With r2SCAN+rVV10, we obtain for a free-standing (011) film of 8 cation layers cut from antipolar orthorhombic (Pbca) ZrO2 (indexed on a 10.1 × 5.3 × 5.1 Å cell, with 6 H2O taken up on each face per 74 Å² cell) (remark: not checked against measurements) an energy relative to the bulk monoclinic (P21/c) phase and free H2O at 0 K of -8.6 meV per cation and an energy of the crystal that it was cut from relative to the bulk monoclinic (P21/c) phase of 21.0 meV per cation.

With HSE06 on r2SCAN+rVV10 geometries, we obtain for a free-standing (001) film of 2 cation layers cut from monoclinic (P21/c) Hf0.5Zr0.5O2 (Hf and Zr in alternate planes, with 2 H2O taken up on each face per 27 Å² cell) (remark: not checked against measurements) an energy relative to the bulk monoclinic (P21/c) phase and free H2O at 0 K of 38.0 meV per cation and an energy of the crystal that it was cut from relative to the bulk monoclinic (P21/c) phase of 0.1 meV per cation.

With HSE06 on r2SCAN+rVV10 geometries, we obtain for a free-standing (-111) film of 2 cation layers cut from monoclinic (P21/c) HfO2 (with 4 H2O taken up on each face per 44 Å² cell) (remark: not checked against measurements) an energy relative to the bulk monoclinic (P21/c) phase and free H2O at 0 K of -209.5 meV per cation.